Calculated properties

| compound | space group | system | method | remark | result |
|---|---|---|---|---|---|
| antimony selenide (Sb₂Se₃) | - | germanium-on-antimony substitution (Ge(Sb)) (6-fold site) in a sheet, 6.25% Ge | PBEsol | - | total magnetic moment per cell 1 μ_B; largest atomic spin magnetic moment 0.158 μ_B |
| (100)-oriented Cr₂Tl surface | I4/mmm, No. 139 | 4.5 Å film | vdW-DF-cx | doubtful | density of states within about 0.2 eV of the Fermi energy 0.939 states/eV per atom |
| Sc2AlCu | P4/mmm | - | PBE | - | mean atomic volume 18.6 A^3/atom |
| K2PtC2 | P-3m1 | - | PET-MAD-S 1.6 (machine-learned potential) | - | mean atomic volume 23.5 A^3/atom |
| Zr₃ScInGa | P3m1, No. 156 | - | PBE | - | E_f -0.33 eV/atom |
| Cs₃K₂Cl₅ | P4/mmm, No. 123 | - | PET-OMat-S (machine-learned potential) | - | E_f -2.04 eV/atom |
| (110)-oriented Heusler VCo₂Sn surface | - | 4.3 Å film | PBEsol | - | E_vac − EF 4.62 eV |
| InGaSb₂ | Cm, No. 8 | cadmium-on-gallium substitution (Cd(Ga)) (site 1 of 3), 11.1% Cd | LDA | - | calculated electronic gap between occupied and empty levels 0.000 eV |
| Mg2AsI | R3m | (11-20) surface, 11.2 Å film | PBE | - | surface formation energy 0.29 J/m² |
| chalcopyrite magnesium silicon arsenide | - | - | PBEsol | doubtful | low-frequency dielectric constant 12.5 |
| ZrSn₃O₈ | R3̄, No. 148 | - | rigid-ion Morse (force field) | - | isotropic shear modulus μ (Hill approximation) 133.7 GPa; isotropic Young's modulus in the Voigt–Reuss–Hill (VRH) scheme 338.6 GPa; ν (Hill average) 0.267; longitudinal acoustic velocity (polycrystalline average) 7.699 km/s; vt (polycrystal) 4.342 km/s; Debye temperature (elastic) 642.2 K |
| LaYAl₂O₆ | R32, No. 155 | neutral yttrium-on-lanthanum antisite defect (Y(La)), 40-atom cell, from the pure elements | PBEsol | - | energy of formation 0.02 eV |